DFT results

* HfO2 in Pca21, Al on Hf's site next to interstitial H, charge +1, spin 1/2, about C1 symmetry, nucleus: Hf with 7 O at 2.04 to 2.23 Å, 2.04 Å from the atom with the most spin: HSE06 hybrid DFT (remark: a lower, rearranged state exists; the electron may be partly the host's own; the isotropic part lacks core polarization) ¹⁷⁷Hf Fermi contact hyperfine interaction -26.0 MHz, ¹⁷⁷Hf dipolar HFC A_dip (A∥ = A_iso + 2A_dip) 0.65 MHz